Crystal	Case	Functional	Remark	Al 2p3/2 BE (vs. E_vac of the adsorbate-free surface, one-point calibration to experiment) [eV]
bare α-Al2O3(0001)	surface Al atom (bonded to 3 O, and to O of the adsorbate; 0.1 Å above the adsorbate-free surface's top heavy atom; one of 3 alike) beside intact adsorbed W(CO)6, coverage 0.73 per nm²	HSE06 ΔSCF on r²SCAN+rVV10 geometries	its lab check passed, but had no case like this; its calibration, in a metal, may not carry over	78.89